DFT results

FeIn$_2$S$_4$ (iron indium sulfide) (I-42m), neutral interstitial S, 35-atom cell by GGA-PBEsol → D(E) averaged from about 0.4 eV below to about 0.4 eV above E$_F$ 0.369 states/eV per atom, spin polarization around the Fermi energy -89.76 %, total spin magnetic moment of the cell 18.01 Bohr magnetons, highest spin magnetic moment among all atomic sites 3.061 Bohr magnetons
AsGaIn$_5$P$_5$ (P3m1), Ge substitutional on P (site 4 of 5), 1 in 20 by optPBE-vdW (remark: doubtful: it includes the strain energy of another functional's geometry) → energy of substitution 1.26 eV
(010)-oriented Ag$_3$InMg$_2$ surface (Cmmm), 6.9 Å film by PET-OMat-S (machine-learned potential) → E$_{surf}$ 0.56 J/m²
thortveitite-type Sc2Ge2O7 (C2/m), Pb substituting for Sc, 25% Pb by GGA-PBEsol (remark: doubtful) → total spin magnetic moment of the cell 0.241 Bohr magnetons, highest spin magnetic moment among all atomic sites 0.047 Bohr magnetons